Calculated properties

Task: estimate the HSE06 result for KCoC4O4 (I-4).
Answer: calculated band gap E<sub>g</sub> 4.9 eV

Task: estimate the LDA result for monoclinic C<sub>22</sub>H<sub>14</sub>N<sub>2</sub> (No. 14) (at 3 GPa).
Answer: calculated band gap E<sub>g</sub> 1.9 eV

Task: estimate the PBEsol result for tetragonal In<sub>2</sub>B<sub>3</sub>N<sub>5</sub> (No. 119) (at 2 GPa).
Answer: CBM effective mass 0.19 m_e

Task: estimate the rVV10 result for C4H4N8 (P21/c).
Answer: enthalpy of formation 0.3 eV per atom

Q: What does MACE-MPA-0 (machine-learned potential) give for monoclinic SnCdCs<sub>2</sub>TeSe<sub>3</sub> (No. 8)?
A: The G<sub>VRH</sub> is 6.23 GPa, the polycrystalline Young's modulus (Hill) is 16.30 GPa, the ν<sub>VRH</sub> is 0.308, the polycrystalline longitudinal elastic wave velocity v<sub>l</sub> is 2.186 km s⁻¹, the S-wave velocity of the polycrystalline material is 1.150 km s⁻¹ and the θ<sub>D</sub> from elastic constants is 113.9 K.

Task: estimate the HSE06 result for tetragonal ordered FrNa<sub>0.5</sub>Li<sub>0.5</sub>Se (No. 115) (+3% uniaxial strain along [100]).
Answer: length of lattice vector c 8.109 Å, crystallographic density D<sub>x</sub> 5.274 g/cm³, average nearest-neighbor distance 3.113 Å, shortest Na–neighbor distance in the first coordination shell 2.838 Å, longest center-to-vertex distance in the Na coordination polyhedron 2.893 Å and average strain perpendicular to the loading direction -0.925 %

Q: What does PBEsol give for Ag2Se3 (Immm)?
A: The volume per atom is 22 Å3/atom.

Q: What does AK13 give for orthorhombic In<sub>7</sub>P<sub>3</sub>As<sub>3</sub>Sb (No. 44)?
A: The calculated smallest valence-to-conduction band gap at the same k-point is 0.722 eV.

Q: What does HSE06 give for trigonal HfW<sub>4</sub>Se<sub>10</sub> (hafnium tungsten selenide) (No. 164)?
A: The calculated band gap E<sub>g</sub> is 0.0 eV.

Task: estimate the PBEsol result for tetragonal intermetallic Hf<sub>8</sub>Ru<sub>3</sub>Pd (No. 123).
Answer: enthalpy of formation -0.5 eV per atom

Task: estimate the SevenNet-l3i5 (machine-learned potential) result for orthorhombic ordered Sr<sub>0.5</sub>Ca<sub>0.5</sub>Sc<sub>2</sub>O<sub>4</sub> (No. 38) (remark: without LO-TO splitting).
Answer: maximum zone-center phonon frequency (no LO-TO splitting) 631 1/cm

Task: estimate the LDA result for monoclinic intermetallic Y<sub>2</sub>Pt<sub>6</sub>Al (No. 12) (+0.75% biaxial strain in the (001) plane).
Answer: density of states within about 0.2 eV of the Fermi energy 0.431 states/eV per atom